crystal; symmetry; system; method; remark; reduction of the lattice thermal conductivity at 300 K [%]; added thermal resistivity at 300 K [m K/kW]
4H-SiC; -; substitutional W impurity at the C site, 4H, C h-site, q = 0, off-site relaxed W, akin to an interstitial plus adjacent vacancy, n_def = 1 × 10^20 cm^-3, directional average; PBEsol (partly with r2SCAN force constants) + T-matrix and Boltzmann transport; "the same calculation in r2SCAN missed its lab check; from a small supercell, whose images affect the defect strongly"; 78; 8.2
AlN; -; substitutional Pb impurity at the Al site, -1 charge state, 1 × 10²⁰ defects per cm³, excluding scattering by free carriers, isotropic average; PBEsol (partly with r2SCAN force constants) + T-matrix and Boltzmann transport; "the same calculation in r2SCAN missed its lab check on dopants that give free carriers; the defect's scattering is probably a little low"; 73; 8.6
ZnInGaO4; R3m; substitutional Li impurity at the In site, ordered host, defect charge -2, defect density 1E20/cm³, carrier scattering of phonons omitted, direction-averaged; r2SCAN + T-matrix and Boltzmann transport; "this method missed its lab check on dopants that give free carriers; the defect's scattering is probably a little low; the real, disordered material conducts heat much less well; probably a little high, from the phonon mesh; rough, as an atom is too loosely held to be harmonic"; 21; 11
GaAs; -; substitutional Se impurity at the As site, defect charge +1, concentration 1e20 cm⁻³, carrier-phonon scattering not included; r2SCAN + T-matrix and Boltzmann transport; "this method missed its lab check on dopants that give free carriers; the defect's scattering is probably a little low"; 10; 2.6
alpha-Al2O3; R-3c; Fe on Al's site, charge +2, 3 unpaired electrons, no free-carrier scattering, 1e20 defects/cm³, averaged over directions; PBEsol (partly with r2SCAN force constants) + T-matrix and Boltzmann transport; "the same calculation in r2SCAN missed its lab check on dopants that give free carriers; the defect's scattering is probably a little low; leaves out scattering by the defect's spin or reorientation"; 15; 4.7
diamond-cubic Ge; Fd-3m; interstitial Mg, charge +2, no free-carrier scattering, 1e20 defects/cm³; HSE06 (partly with r2SCAN force constants) + T-matrix and Boltzmann transport; the same calculation in r2SCAN missed its lab check on dopants that give free carriers; 20; 3.8
cubic diamond (C); -; O substitutional, defect charge -1, spin moment 1 μB, 1×10²⁰ defects per cm³, phonon-electron scattering not included; HSE06 (partly with r2SCAN force constants) + T-matrix and Boltzmann transport; "the same calculation in r2SCAN missed its lab check on dopants that give free carriers; leaves out scattering by the defect's spin or reorientation; rough, as its spin state depends on the k-points"; 70; 0.91
cubic BN; -; substitutional As impurity at the B site, defect charge +2, concentration 1e20 cm⁻³, carrier-phonon scattering not included; PBEsol (partly with r2SCAN force constants) + T-matrix and Boltzmann transport; "the same calculation in r2SCAN missed its lab check on dopants that give free carriers; the defect's scattering is probably a little low; from a small supercell, whose images affect the defect strongly"; 59; 1.7
monoclinic Ga2O3; -; substitutional Er impurity at the Ga site, neutral defects on octahedrally coordinated Ga sites at 1×10²⁰ cm⁻³, orientation-averaged; HSE06 (partly with r2SCAN force constants) + T-matrix and Boltzmann transport; "the same calculation in r2SCAN missed its lab check; probably a little high, from the phonon mesh"; 22; 17
GaN; -; substitutional Y impurity at the Ga site, neutral defects, 1 × 10²⁰ cm⁻³, directionally averaged; HSE06 (partly with r2SCAN force constants) + T-matrix and Boltzmann transport; "the same calculation in r2SCAN missed its lab check; from a small supercell, whose images affect the defect strongly"; 47; 3.8
InP; -; substitutional As impurity at the In site, defect charge +2, concentration 1e20 cm⁻³, carrier-phonon scattering not included; r2SCAN + T-matrix and Boltzmann transport; "this method missed its lab check on dopants that give free carriers; the defect's scattering is probably a little low"; 49; 15